Simulation summary

* AgCuAuI2Br2 [Aem2]: DFT (PBEsol) E_form -0.27 eV/atom
* TlAuSe [P4/nmm]: DFT-LDA E_form -0.05 eV/atom
* Ti3Ru4Sb [R-3m]: BEEF-vdW E_form -0.61 eV/atom
* La2Ir3CuTl4 [P-4m2]: optPBE-vdW E_form -0.08 eV/atom